## Ba2PbTiO6 (space group P4/mmm)
MACE-MPA-0 (machine-learned potential) results
formation energy from the elements: -2.49 eV per atom

## Ba2TiZrO6 (space group P4/mmm)
r2SCAN results
formation energy from the elements: -3.54 eV per atom

## MoC2 (space group P6222)
PBEsol results
formation energy from the elements: 1.13 eV per atom

## RbCd2AsTe (space group I-4m2)
PBE results
formation energy from the elements: -0.35 eV per atom

## IrAg (space group P-6m2)
PET-OMat-S (machine-learned potential) results
formation energy from the elements: 0.36 eV per atom

## MnFe2Pt2Ni7 (space group Pmm2)
r2SCAN results
remark: doubtful: it includes the strain energy of another functional's geometry
formation energy from the elements: -0.23 eV per atom

## InSr2VO6 (space group P4/mmm)
PBE results
formation energy from the elements: -2.33 eV per atom

## LaTi2BiO6 (space group R32)
PBEsol results
formation energy from the elements: -2.76 eV per atom

## NaGaBr4 (space group Cmcm)
PBE+D3(BJ) results
formation energy from the elements: -1.28 eV per atom

## Pd4Al3Si (space group R3)
PET-MAD-S 1.6 (machine-learned potential) results
formation energy from the elements: -0.84 eV per atom

## Hf5C5O2 (space group C2/m)
LDA results
remark: doubtful: it includes the strain energy of another functional's geometry
formation energy from the elements: -1.40 eV per atom

## In2AlAsSb2 (space group P3m1)
PBE+D4 results
formation energy from the elements: -0.11 eV per atom